First-principles data

compound & space group & system & theory & result \\
\hline
NbMo3CN3 & P3m1, trigonal & neutral nitrogen monovacancy (V_{N}) (site 1 of 3), periodic cell with 32 atoms & GGA-PBEsol & density of states within about 0.4 eV of the Fermi level 0.435 states/eV per atom \\
MnFeCoPd3Ni6 & Pm, monoclinic & - & optB88-vdW & net magnetic moment 1.08 μB per atom \\